Crystal; Symmetry; System; Functional; Remark; Energy relative to the Pm-3m structure [meV/atom]
tetragonal strontium hafnate; -; -; DFT (PBEsol); -; -32.27
cesium lead trifluoride (CsPbF₃); Amm2; -; DFT (PBEsol); doubtful: it includes the strain energy of another functional's geometry; -5.79
tetragonal sodium niobium oxide; P4/mbm; -; DFT (r2SCAN); -; -18.60
cubic perovskite lead hafnate; -; relaxed from Pmmm; rSCAN; -; 0.00
strontium stannate (SrSnO₃); P4/mbm; -; rigid-ion Morse (force field); -; -3.36
hexagonal yttrium orthoaluminate; -; -; DFT (PBE); doubtful; -57.36
barium plumbate (BaPbO₃); Imma; C2/m symmetry prior to optimization; MACE-MPA-0 (machine-learned potential); -; -21.75
PZO (PbZrO₃); P4mm; -; DFT (PBEsol); doubtful: it includes the strain energy of another functional's geometry; -39.94
SZO (SrZrO₃); Cmcm; -; WC; doubtful: it includes the strain energy of another functional's geometry; -41.86
cubic PbTiO3; Pm-3m; started as Pmmm; BLYP+U; -; 0.00
bcc tin; -; -; DFT (r2SCAN); doubtful; 80.38
yttrium trifluoride (YF₃); R3̄c; -; DFT (PBEsol); -; 0.15